First-principles data

DFT (r2SCAN) predicts that a neutral Vac_Ru center (next to 4 Al and 4 Ti) in Ti2TaRu6Al3 [P-3m1] (36-atom simulation cell, with respect to the elemental phases) has an energy of formation of 2.57 eV.
hybrid DFT (HSE06) gives a neutral Vac_Pd center in Y2RhPd [P4/mmm] (32-atom simulation cell, with respect to the elemental phases) (remark: doubtful: it includes the strain energy of another functional's geometry) an energy of formation of 2.11 eV.
DFT-LDA gives a neutral Al_Sc center (next to 8 Al) in Sc4AgAl3 [Pmmm] (32-atom simulation cell, with respect to the elemental phases) (remark: doubtful: it includes the strain energy of another functional's geometry) an energy of formation of 1.06 eV.
hybrid DFT (HSE06) gives a neutral Al_In center (site 2 of 2) in ordered In0.75Al0.25P0.5Sb0.5 [Amm2] (32-atom simulation cell, with respect to the elemental phases) an energy of formation of -0.36 eV.